Simulation summary

hybrid DFT (HSE06) run on monoclinic ordered CrSe1.5S0.5 in Cm (remark: doubtful: it includes the strain energy of another functional's geometry) finished: alloy formation enthalpy from the P63/mmc parent compounds CrS2 and CrSe2 = -281.5 meV per atom